DFT results

At the HSE06 level, (V_O + N) near the interface of amorphous SiO₂ with overlying monoclinic HfO₂(001) (interface 1, 5.9 Å deep in the monoclinic HfO₂) (remark: one site in one model; a metastable level; this method missed its lab check) shows an ε(+1/0) − E_VBM (monoclinic HfO₂) of 2.11 eV and an ε(0/-1) − E_VBM (monoclinic HfO₂) of 2.10 eV.